First-principles data

r²SCAN+rVV10 predicts that Sr2PBr in R-3m has a net magnetic moment μ of 0.00 μB/atom.

r2SCAN gives lanthanum cuprate(131) in Cmce a surface energy per unit area of 1.10 J m-2.